crystal, symmetry, theory, volume [Å³ per atom]
ZrSn₅N₈, #166, r²SCAN, 13.3